r2SCAN meta-GGA run on interstitial O in amorphous Ga-Zn oxide (Ga:Zn = 1:5), at a site where it rests at charge 0 as a peroxide ion, with O bonded to Zn at 2.03 Å, Zn at 2.04 Å, Zn at 2.06 Å, and O bonded to Zn at 1.93 Å, Zn at 2.10 Å (remark: a learned potential made the glass; not checked against measurements, and a related check on crystals missed; one site in one model) finished: transition level above valence band (0/-2) = 0.67 eV
DD-r2SCAN run on 4H-carborundum, B at the C position complexed with B at the C position, in its lowest form at each charge (remark: not checked against measurements) finished: transition level above valence band (0/-1) = 1.22 eV, pressure coefficient of the transition level's height above the valence band (0/-1) = 7 meV/GPa, pressure coefficient of the transition level's depth below the conduction band (0/-1) = -4 meV/GPa
HSE06 hybrid DFT run on alpha-germanium, substitutional Rh impurity, net spin 1 μB at charge 0 and 0 μB at charge -1 finished: transition level above valence band (0/-1) = 0.43 eV, transition level below conduction band (0/-1) = 0.36 eV
DD-RSH-CAM run on hexagonal La2O3 [P-3m1], B on O's site, on the 1a site with 6 La + 6 O neighbours at a mean 2.94 Å (remark: r2SCAN misplaces the host's 4f levels; the host's gap may be too wide) finished: transition level above valence band (+3/+1) = 4.33 eV, transition level below conduction band (+3/+1) = 1.95 eV, transition level above valence band (+1/-1) = 4.54 eV, transition level below conduction band (+1/-1) = 1.74 eV, transition level above valence band (-1/-2) = 4.93 eV, transition level below conduction band (-1/-2) = 1.35 eV